Simulation summary

According to transition-state theory on HSE06-D3(BJ)//r2SCAN+rVV10 with a ωB97M-V cluster correction, the etch step (*Si)Si(OH)3 + H2O(g) → *SiH + Si(OH)4(g) (H2O breaking the last Si-Si back bond; once the site has reacted with 2 H2O) on H/Si(110) at a coverage of one H on every top-layer Si atom (1.25 nm² slab model) (remark: r2SCAN+rVV10 missed its lab check on barriers) has a log10 reaction rate (s⁻¹ per free site, from gas, 1 Torr, 25 °C) of -11.8, a log10 reaction rate (s⁻¹ per free site, from gas, 1 Torr, 250 °C) of -6.1, a log10 reaction rate (s⁻¹ per free site, from gas, 1 Torr, 600 °C) of -3.0, a log10 k (k in s⁻¹, reaction from the adsorbed state, 25 °C) of -8.1, a log10 k (k in s⁻¹, reaction from the adsorbed state, 250 °C) of 0.4 and a log10 k (k in s⁻¹, reaction from the adsorbed state, 600 °C) of 4.8. According to transition-state theory on HSE06-D3(BJ)//r2SCAN+rVV10 with a ωB97M-V cluster correction, the reaction O-H* + AsCl3 → O-AsCl2* + HCl (first ligand exchange) on SiO2(101) (α-cristobalite, 4.9 single silanols/nm²) (lateral cell size 1.63 nm²) (remark: r2SCAN+rVV10 missed its lab check on barriers) has a log10 reaction rate (s⁻¹ per free site, from the gas, 1 Torr, 100 °C) of -5.6, a log10 reaction rate (s⁻¹ per free site, from the gas, 1 Torr, 200 °C) of -4.4, a log10 reaction rate (s⁻¹ per free site, from the gas, 1 Torr, 300 °C) of -3.6, a log10 reaction rate (s⁻¹ per free site, from the gas, 1 Torr, 400 °C) of -3.0, a base-10 logarithm of the forward reaction rate constant (s⁻¹) from the adsorbed complex at 100 °C of -1.8 and a base-10 logarithm of the forward reaction rate constant (s⁻¹) from the adsorbed complex at 200 °C of 1.0. At the transition-state theory on RPBE//r2SCAN+rVV10 level, the etch step (*Ge)GeH2Cl + HF(g) → *GeH + GeH2ClF(g) (HF breaking the last Ge-Ge back bond) on H/Ge(111) at a coverage of one H on every top-layer Ge atom (1.25 nm² slab model) (remark: r2SCAN+rVV10 missed its lab check on barriers) shows a log10 reaction rate (s⁻¹ per free site, from gas, 1 Torr, 25 °C) of -25.1, a log10 reaction rate (s⁻¹ per free site, from gas, 1 Torr, 250 °C) of -13.1 and a log10 reaction rate (s⁻¹ per free site, from gas, 1 Torr, 600 °C) of -6.6. According to transition-state theory on RPBE//r2SCAN+rVV10, the etch step (*N)2Si(OH)2 + H2O(g) → (*N)Si(OH)3 + *NH (H2O breaking the Si-N back bond, with a neighbouring group of the surface as the proton's relay; once the site has reacted with 1 H2O) on Si3N4 (amorphous, surface NH2: 4.3 nm⁻², surface NH: 4.3 nm⁻²) (Si site, starting coordination 2 O (1.65, 1.66 Å) + 2 N (1.74, 1.74 Å), rupture of the 1.74 Å bond, lateral cell area 1.16 nm²) (remark: r2SCAN+rVV10 missed its lab check on barriers; its edge-sharing tetrahedra may be unusually reactive; one patch of a glass that a learned potential made; one site of one small amorphous model; the surface is metastable, as it has a lower form; this method's largest rise lies between other states) has a log10 reaction rate (s⁻¹ per free site, from gas, 1 Torr, 25 °C) of -12.3, a log10 reaction rate (s⁻¹ per free site, from gas, 1 Torr, 250 °C) of -5.8, a log10 reaction rate (s⁻¹ per free site, from gas, 1 Torr, 600 °C) of -2.3 and a log10 k (k in s⁻¹, reaction from the adsorbed state, 25 °C) of -3.6.